Calculated properties

With r2SCAN+rVV10, we obtain for YZrIrO$_6$ (space group Pca2$_1$, orthorhombic) a highest magnetic moment on any atom of 0.56 Bohr magnetons, a μ_0M_s of 0.00 T and an energy of the lowest non-ferromagnetic order relative to the ferromagnetic state of -82 meV per magnetic atom.

With DFT-r2SCAN, we obtain for K$_3$AlTa$_4$Si$_2$O$_{17}$ (space group C2/m, monoclinic) a shear modulus μ of 144 GPa and a modulus of elasticity of 355 GPa.